When Ba2FeRuO6 (space group Fm-3m) is calculated with r²SCAN+U shifted to the HSE06 gap, the n(0) is 2.53, the electronic contribution to the dielectric constant is 6.41, the 589 nm refractive index is 2.81, the direct absorption edge (α = 1 μm⁻¹) is 2.65 eV, the calculated absorption threshold measured from the band-gap energy is 0.34 eV and the direct absorption edge (α = 10 μm⁻¹) is 2.79 eV.
When K6AtCl5 (space group C2/m) is calculated with r²SCAN shifted to the HSE06 gap + spin-orbit coupling, the n(0) is 1.61, the electronic contribution to the dielectric constant is 2.59, the 589 nm refractive index is 1.64, the optical anisotropy Δn in the long-wavelength limit is 0.002, the birefringence value (Δn) at λ = 589 nm is 0.002 and the V_d is 34.
When BeZnSi2As4 (space group I-4, tetragonal) is calculated with r²SCAN shifted to the HSE06 gap, the n(0) is 3.15, the electronic contribution to the dielectric constant is 9.90, the 589 nm refractive index is 3.54, the optical anisotropy Δn in the long-wavelength limit is 0.022, the birefringence value (Δn) at λ = 589 nm is 0.046 and the direct absorption edge (α = 1 μm⁻¹) is 2.54 eV.
When LaOI (space group P4/nmm, tetragonal) is calculated with r²SCAN+rVV10 shifted to the HSE06 gap, the n(0) is 2.10, the electronic contribution to the dielectric constant is 4.42, the 589 nm refractive index is 2.16, the optical anisotropy Δn in the long-wavelength limit is 0.078, the birefringence value (Δn) at λ = 589 nm is 0.085 and the V_d is 27.
We ran r²SCAN+rVV10 shifted to the HSE06 gap on Ba2AtBr3 (space group P-4m2, tetragonal) and found that its n(0) is 1.86, its electronic contribution to the dielectric constant is 3.47, its 589 nm refractive index is 1.91, its optical anisotropy Δn in the long-wavelength limit is 0.004, its birefringence value (Δn) at λ = 589 nm is 0.005 and its V_d is 28.
When C8H7Cl2N3S (space group P-1, triclinic) is calculated with r²SCAN+rVV10 shifted to the HSE06 gap, the n(0) is 1.95, the electronic contribution to the dielectric constant is 3.79, the 589 nm refractive index is 2.08, the optical anisotropy Δn in the long-wavelength limit is 0.758, the birefringence value (Δn) at λ = 589 nm is 1.011 and the direct absorption edge (α = 1 μm⁻¹) is 3.28 eV.
When ZnCr3O(PO4)3 (space group P21/m) is calculated with r²SCAN+U shifted to the HSE06 gap, the n(0) is 1.80, the electronic contribution to the dielectric constant is 3.23, the 589 nm refractive index is 1.83, the optical anisotropy Δn in the long-wavelength limit is 0.049, the birefringence value (Δn) at λ = 589 nm is 0.053 and the V_d is 36.
We ran r²SCAN+rVV10 shifted to the HSE06 gap on Pr(ClO3)3·2H2O (space group P212121, orthorhombic) and found that its n(0) is 1.68, its electronic contribution to the dielectric constant is 2.83, its 589 nm refractive index is 1.70, its optical anisotropy Δn in the long-wavelength limit is 0.094, its birefringence value (Δn) at λ = 589 nm is 0.099 and its V_d is 54.